Within harmonic transition-state theory on r2SCAN+rVV10//rev-vdW-DF2, the reaction Ir(hfac)(CO)2* → Ir(hfac)(CO)* + CO* on Ir(211) precovered with 4.4 Al per nm² (1.82 nm² cell, hfac: hexafluoroacetylacetonate) (remark: the same calculation in rev-vdW-DF2 missed its lab check on clean surfaces' barriers; may be too fast, as any rise to the separated fragments isn't counted) is found to have a log10 of the reactive uptake coefficient per gas-surface collision at T = 300 °C of 0.0.
Within ωB97X-D3(BJ), the gas-phase oxidative addition of CH3CH2I to Mo(C6H6)(CO)2 to form Mo(C2H5)(C6H6)I(CO)2 is found to have an entropy of activation at 298 K with respect to the free reactants (singlet channel, 1 bar standard state) of -183.8 J/(mol K) and a change in zero-point energy on going from the free reactants to the singlet transition state of 0.9 kJ/mol.
Within ωB97M-V/SMD//B3LYP-D4, aqueous Si-Si bond cleavage of SiH2-Si by water with NH3 assisting, ten-atom silicon cage capped with H, edge site, as on the (100) face (cluster model) (3 additional explicit water molecules, 1 M etchant, direct pathway without adduct formation) (remark: this method missed its lab check) is found to have an electronic energy of the reactant complex relative to the isolated reactants of -27.4 kJ/mol, an electronic energy of the first transition state relative to the separated reactants (Si-O forms, Si-Si breaks and H transfer) of 24.0 kJ/mol, a relative electronic energy of the bond-cleaved intermediate with a new group on the central atom (separated reactants as zero) of -11.7 kJ/mol, an electronic energy of TS2 (H transfer) relative to the separated reactants of 14.6 kJ/mol and an electronic energy of the post-reactive complex measured from the reactants at infinite separation of -74.3 kJ/mol.
Within DD-RSH-CAM, Cu on Al's site in Ga3AlP4 in P-43m (an ordered alloy) (remark: this charge state isn't settled) is found to have a d_min(Cu–P), q = 0 of 2.32 Å, a copper displacement from the lattice site in the 0 charge state of 0.13 Å, a d_min(Cu–P), q = -1 of 2.36 Å, a copper displacement from the lattice site in the -1 charge state of 0.01 Å, a d_min(Cu–P), q = -2 of 2.31 Å and a copper displacement from the lattice site in the -2 charge state of 0.01 Å.
Within r2SCAN+rVV10, F diffusion along the coincidence interface of Rh(111) with two sheets of graphene (supercell with 13:16 surface unit cells, rotation angle 13.9°, in-plane strains in graphene of -1.6% and -1.6%) (remark: the same calculation in r2SCAN missed its lab check; an idealized interface) is found to have a segregation energy from the Rh lattice interior, most stable bulk site as reference (negative = stable segregation) of -3.22 eV.
non-polar orthorhombic (Pbcn) HfO2 with C on 1.56% of the anion sites and compensating vacancies on 1.56% of the O sites (unstrained Hf32CO62 supercell) was studied in DFT-PBEsol (remark: not checked against measurements), where its ΔE relative to the polar Pca2_1 phase equals 83.6 meV per formula unit.
Within HSE06 on r2SCAN geometries, a Zn atom (bonded to 3 O and 1 H; to 4 O without the defect; 1.89 Å from the defect) at an O vacancy holding one H (charge -1; as H on metal; the missing O was bonded to 2 Ga and 1 Zn; nearest metals Zn at 1.8 Å, Ga at 1.9 Å, Ga at 2.1 Å, Zn at 2.7 Å and Ga at 3.4 Å) in amorphous ternary oxide containing gallium and zinc in a mole ratio of 1 to 2 (remark: such values missed their lab check; a learned potential made the glass; metals trap two of the electrons, and in HSE06 such forms are almost never as stable as charge +1) is found to have a C_Q (e²qQ/h) of ⁶⁷Zn of 39.7 MHz.
Within binary-encounter-Bethe (BEB) theory on Hartree-Fock orbitals with an ωB97M-V threshold, gaseous CrO2(OH)(OtBu) (name: (tert-butoxo)(hydroxo)dioxochromium) (remark: not checked against measurements; its ionization threshold is unsure) is found to have a peak total electron-impact ionisation cross-section of 17.8 Å² and an energy of the electron-impact ionisation cross-section maximum of 92 eV.